Simulation summary

Sc3ZrAl2 in P4/mmm, tetragonal by DFT (r2SCAN) → distance between the nearest scandium and aluminum atoms 2.94 angstrom, distance between the nearest scandium and zirconium atoms 3.17 angstrom
Ba2Au3InGa4 in P-4m2, tetragonal by DFT (r2SCAN) → distance between the nearest gold and gallium atoms 2.65 angstrom, distance between the nearest indium and gallium atoms 2.77 angstrom, distance between the nearest barium and gallium atoms 3.49 angstrom